Computed values

When Sc3GaAl2N6 (#8) is calculated with DFT-PBEsol, the mean electronic relative permittivity is 6.292 and the long-wavelength refractive index (mean over directions) is 2.508.
We ran DFT-HSE06 on a potassium-on-strontium substitution (K_Sr) in SrPdF4 (#140) (substitution level 1/4) and found that its substitution energy is 5.51 eV.
When the (10-10) surface of MgHf2Ni4Al (P-3m1) (10.7 Å film) is calculated with DFT-r2SCAN, the calculated band gap is 0.00 eV.
We ran DFT-r2SCAN on Cr8N(100) (#136) (4.1 Å thick) and found that its mean distance to the nearest neighbour is 2.092 Å, its distance between the film's outermost nuclei is 2.601 Å and its shortest distance between two atoms is 1.885 Å.
When K2CdCl4(100) (#12) (5.7 Å thick) is calculated with r2SCAN+D3(BJ), the electron affinity is 1.70 eV.
We ran GW (G0W0@PBE) on CaBiO2Cl (#11) and found that its calculated band gap is 4.95 eV.
We ran DFT-PBEsol on the (11-20) surface of Cd4SnS3Te2 (R3m) (8.3 Å film) and found that its ionization energy is 5.31 eV.
When Ta3NbC (#12) is calculated with HSE12s, the calculated band gap is 0.00 eV.
When Ga substituting for Zr in Hf2Zr2VS10 (C2/m) (1 in 4) is calculated with vdW-DF-cx, the net spin moment of the cell is 1 μB and the largest spin moment on one atom is 0.827 μB.
We ran DFT-r2SCAN on neutral iron on the hafnium site (Fe_Hf) (next to 7 Co and 1 Fe) in Hf3FeCo2 (#164) (36-atom supercell) and found that its density of states within about 0.4 eV of the Fermi level is 0.438 states/eV per atom, its spin polarisation near the Fermi level is 43.83 %, its net spin moment of the cell is 16.65 μB and its largest spin moment on one atom is 3.301 μB.
When a neutral Al-on-Mn antisite in Zr2MnIr2NiAl2 (P-4m2) (32-atom cell) is calculated with DFT-PBEsol, the density of states within about 0.4 eV of the Fermi level is 0.486 states/eV per atom.
When a nitrogen-on-oxygen substitution (N_O) (site 3 of 3) in Ca3ZnO4 (#31) (substitution level 1/16) is calculated with HISS (remark: doubtful), the calculated widest gap near the Fermi level is 3.351 eV.
When Pb3CdSSe3 (#8) is calculated with HISS (remark: doubtful), the mean electron mass is 0.23 m_e.
When LaMnSbO6(11-20) (#149) (7.7 Å thick) is calculated with DFT-HSE06, the surface energy is 1.36 J/m2.
When Rh2ZnIn5(001) (#84) (10.7 Å thick) is calculated with DFT-HSE06, the work function is 4.30 eV.
We ran DFT-r2SCAN on TiTaRu4Al2 (#123) and found that its lattice constant a is 4.318 Å and its lattice constant c is 6.103 Å.